Compound	Symmetry	Theory	Result
GaInCu2O4	C2/m	DFT-r2SCAN	compression modulus 154 GPa
Zn2HgSeTe2	Imm2	DFT-r2SCAN	volume per atom 28.7 Å3/atom
Al4Ga3Ca	P4/mmm	DFT-PBEsol	theoretical VBM–CBM gap 0.00 eV
GaPdMg5	P4/mmm	DFT-PBEsol	volume per atom 19.8 Å3/atom